r2SCAN meta-GGA run on Y₂NBr₃ (C2/m, no. 12) finished: average nearest-neighbor distance around Br (CN = 3) = 2.943 Å
rVV10 run on V4Se4BrCl3 (Cm) finished: average nearest-neighbor distance around Br (CN = 3) = 2.680 Å, average nearest-neighbor distance around Cl (CN = 3) = 2.558 Å